4H-SiC [#186], O-on-C substitution complexed with a Ti-on-Si substitution, energetically preferred configuration in each charge state / DD-r²SCAN (remark: the spin is unsure; not checked against measurements) / (+1/0) thermodynamic transition level above the valence band edge: 2.38 eV / pressure coefficient of the (+1/0) transition level relative to the valence band maximum: 13 meV/GPa / pressure coefficient of the energy separation from the (+1/0) level up to the CBM: -10 meV/GPa
HfZrO<sub>4</sub> [#7], C-on-O substitution complexed with an Y-on-Zr substitution, ordered alloy, lowest-energy configuration for each charge state / r2SCAN (remark: its two charges lie on unlike sites or axes; not checked against measurements) / (+1/−1) thermodynamic transition level above the valence band edge: 2.48 eV / pressure coefficient of the (+1/-1) transition level relative to the valence band maximum: 1 meV/GPa / pressure coefficient of the energy separation from the (+1/-1) level up to the CBM: 12 meV/GPa